{"formula": "SnSi3CGe3", "sg": "Pmm2", "case": "Ga substituting for Sn, 1 in 4", "xc": "GGA-PBEsol", "substitution energy [eV]": -0.75}
{"formula": "Fe3Ni2", "sg": "C2/m", "case": "(100) surface, 11.3 Å film", "xc": "GGA-PBEsol", "remark": "doubtful: the cells may differ in a second way, such as a distortion that only some of them made, so their differences needn't come from the stated change", "density of states within about 0.2 eV of the Fermi level [states/eV per atom]": 1.010, "spin polarisation near the Fermi level [%]": -40.88, "largest spin moment on one atom [μB]": 2.587}
{"formula": "Sn4As3P", "sg": "Pm-3m", "case": "Al substituting for Sn (AlSn) (next to 6 As), 1 out of 16", "xc": "PET-OMAD-S (machine-learned potential)", "substitution energy [eV]": -0.13}
{"formula": "PtPd3Ge2Si2", "sg": "Pm", "case": "Sn substituting for Ge (SnGe) (site 1 of 2), doped with 25% tin", "xc": "r²SCAN", "density of states within about 0.4 eV of the Fermi level [states/eV per atom]": 0.261}